Calculated properties

1. amorphous InGaZnO4, O atom (bonded to 2 In and 2 Zn; 3.88 Å from the defect) at interstitial H (charge +1; as a hydroxyl; nearest metals In at 2.6 Å, In at 2.6 Å, In at 2.8 Å, Ga at 3.3 Å and In at 3.3 Å): LAK on r²SCAN geometries (remark: such values missed their lab check; a learned potential made the glass; the sign means little, as η is near 1) NQCC C_Q for ¹⁷O 3.38 MHz
2. α-AlF3(01-12) with one added AlF3 unit, reaction Al* + 3 F* + 3 Zn(C2H5)2(g) → Al(C2H5)3(g) + 3 ZnF(C2H5)(g) at the added Al atom (originally bonded to 5 F), 1.92 nm² cell: RPBE//r²SCAN+rVV10 (remark: r2SCAN+rVV10 missed its lab check on which materials etch) energy of the overall reaction per atom removed 3.96 eV